DFT results

* Br-substituted a-Al2O3 (initially bare, 5.4 O nm⁻² replaced, 2 Br for each), 1.11 nm² cell: HSE06//r2SCAN+rVV10 (remark: a rebuilt layer, which a real surface needn't reach; one patch of a glass that a learned potential made; the slab may be too thin) E_HOMO of the slab's top half (vs. vacuum level) -8.15 eV, lowest unoccupied state in the upper half of the slab, referenced to the vacuum level -3.16 eV
* initially bare tetragonal SrTiO3(001), SrO-ended, after replacing 9.9 O per nm² by S, 1.21 nm² cell: r2SCAN+rVV10 (remark: the slab may be too thin; this coverage is unstable against its neighbours, or a lower structure was missed) E_HOMO of the slab's top half (vs. vacuum level) -6.13 eV, lowest unoccupied state in the upper half of the slab, referenced to the vacuum level -4.48 eV
* hydrogen-terminated diamond(111), one H atom per top C, 0.88 nm² cell: HSE06//r2SCAN+rVV10 E_HOMO of the slab's top half (vs. vacuum level) -4.24 eV, lowest unoccupied state in the upper half of the slab, referenced to the vacuum level -0.72 eV
* hydroxylated rutile SnO2(110) with 4.7 terminal and 4.7 bridging OH per nm², after replacement of 0.8 OH per nm² by Br, 1.29 nm² cell: HSE06//r2SCAN+rVV10 (remark: sensitive to the slab's thickness) E_HOMO of the slab's top half (vs. vacuum level) -7.96 eV, lowest unoccupied state in the upper half of the slab, referenced to the vacuum level -5.18 eV
* NH2/H-terminated GaN(10-10) (NH2 on every top Ga, H on every top N) with 8.1 HCl nm⁻² adsorbed, 0.99 nm² cell: r2SCAN+rVV10 E_HOMO of the slab's top half (vs. vacuum level) -6.69 eV, lowest unoccupied state in the upper half of the slab, referenced to the vacuum level -4.24 eV
* HCl/hydroxylated m-ZrO2(001), θ(HCl) = 5.6 nm⁻², bridging OH before adsorption 7.5 nm⁻², 1.07 nm² cell: r2SCAN+rVV10 (remark: a rebuilt layer, which a real surface needn't reach) E_HOMO of the slab's top half (vs. vacuum level) -8.39 eV, lowest unoccupied state in the upper half of the slab, referenced to the vacuum level -4.42 eV
* InP (110) surface, bare before adsorption, with 2.7 × 10¹⁴ N atoms/cm² adsorbed, 1.47 nm² cell: r2SCAN+rVV10 (remark: a rebuilt layer, which a real surface needn't reach; this method missed its lab check on level shifts) E_HOMO of the slab's top half (vs. vacuum level) -5.14 eV, lowest unoccupied state in the upper half of the slab, referenced to the vacuum level -3.66 eV
* dimer-reconstructed Si(100)-(2×1) surface, each dimer atom capped by one H, after uptake of 5.1 HF nm⁻², 1.18 nm² cell: HSE06//r2SCAN+rVV10 (remark: a rebuilt layer, which a real surface needn't reach; r2SCAN+rVV10 missed its lab check on level shifts) E_HOMO of the slab's top half (vs. vacuum level) -6.30 eV, lowest unoccupied state in the upper half of the slab, referenced to the vacuum level -4.20 eV